Calculated properties

| Formula | Case | Functional | Remark | Result |
|---|---|---|---|---|
| gas-phase reaction Nb(CH3)3Cl2 + N2H4 → Nb(NH2NH)(CH3)3Cl + HCl | - | ωB97X-D3(BJ) | - | ΔrS(298 K, 1 bar) -32.4 J/(mol K); ΣZPE(products) − ΣZPE(reactants) -7.5 kJ/mol |
| oxidative addition reaction Pt(CH2CHCH2)2 + SiH4 → PtH(CH2CHCH2)2(SiH3) in the gas phase | - | ωB97X-D3(BJ) | - | ΔrS(298 K, 1 bar) -130.3 J/(mol K); ΣZPE(products) − ΣZPE(reactants) 9.5 kJ/mol |
| homogeneous gas reaction in which SiHCl(CH3)2 and BH3 swap ligands to yield SiH2ClCH3 and BH2CH3 | - | ωB97X-D3(BJ) | - | ΔrS(298 K, 1 bar) 22.5 J/(mol K); ΣZPE(products) − ΣZPE(reactants) 2.2 kJ/mol |
| gas-phase reaction HfCp2Cl2 + Si(OH)(NH2)3 → Hf(OSi(NH2)3)CpCl2 + CpH | second reactant: a molecular model of a silanol on nitride; surface modeled: silicon nitride | ωB97X-D3(BJ) | the new group bends back onto the metal, which a surface may not allow | ΔrS(298 K, 1 bar) -12.4 J/(mol K); ΣZPE(products) − ΣZPE(reactants) -0.4 kJ/mol |
| homogeneous gas reaction in which GaF3 and Zn(C2H5)2 swap ligands to yield Ga(C2H5)F2 and Zn(C2H5)F | - | ωB97X-D3(BJ) | - | ΔrS(298 K, 1 bar) 8.3 J/(mol K) |
| the gas-phase protolysis Ir(hfac)(CO)2 + HCl → IrCl(CO)2 + Hhfac | Hhfac: hexafluoroacetylacetone (enol), hfac: hexafluoroacetylacetonate | ωB97X-D3(BJ) | - | ΔrS(298 K, 1 bar) 58.4 J/(mol K); ΣZPE(products) − ΣZPE(reactants) 10.0 kJ/mol |
| gas-phase abstraction Ti(N(CH3)2)2Cl2 + CH3 → Ti(CH3NCH2)(N(CH3)2)Cl2 + CH4 | - | ωB97X-D3(BJ) | - | ΔrS(298 K, 1 bar) -0.3 J/(mol K); ΣZPE(products) − ΣZPE(reactants) 8.6 kJ/mol |
| homogeneous gas reaction in which WO2Cl2 and SiH(CH3)3 swap ligands to yield WH(O)2Cl and SiCl(CH3)3 | - | ωB97X-D3(BJ) | - | ΔrS(298 K, 1 bar) 8.0 J/(mol K); ΣZPE(products) − ΣZPE(reactants) -1.4 kJ/mol |